Computed values

At the DFT-r2SCAN level, MoAlB MAB phase [Cmcm] shows a spectral bandwidth of optical hyperbolicity of 0.04 eV, a CIE 1976 a,b chroma of 5, a CIE 1976 lightness (L*) of 73, a redness (a*) of -1, a CIELAB yellow-blue coordinate b* of -4 and a minimum principal-axis plasma energy ħω_p,min of 1.77 eV.
According to DFT-r2SCAN, Cd3 Mn1 Te4 [Pmm2, no. 25] has a phonon mean free path at 50% cumulative lattice thermal conductivity at 300 K (BTE, r2SCAN) of 210.9 nm, a r2SCAN BTE 4ph share of heat-carrying phonon scattering at T = 300 K of 27.3 % and a bulk-normalised phonon thermal conductivity κ$_{ph}$/κ$_{ph}$,bulk at grain size d = 50 nm and T = 300 K (r2SCAN) of 33.2 %.
At the DFT-r2SCAN level, Au2 Si2 Y1 [I4/mmm, no. 139] shows a volume per atom of 18 Å3/atom.
According to phonons alone in r2SCAN, at 300 K, Ge3 Rh1 Tb3 [C2/m, no. 12] has an electron mean free path λ at 300 K (r2SCAN) of 3.6 nm.
At the DFT-r2SCAN level, Al1 Dy1 Fe2 [P$\bar{3}$m1, no. 164] shows a calculated density of 7.49 g/cm3, a formation energy ΔE$_{cp}$ relative to the most competing phases of 60 meV per atom and a total DOS at the Fermi energy of 0.54 per eV per atom.
At the r2SCAN+rVV10 level, Na3 O4 Sb1 [P2/c, no. 13] shows a calculated density of 4.42 g/cm3, a formation energy ΔE$_{cp}$ relative to the most competing phases of -104 meV per atom and a cohesive energy per atom of 4.07 eV atom⁻¹.
At the DFT-r2SCAN level, Ag5Al3 [C2/m] shows a B$_{0}$ of 106 GPa.
According to DFT-HSE06, In1 K1 Te2 [I4/mcm, no. 140] has a calculated E$_{gap}$ of 1.7 eV.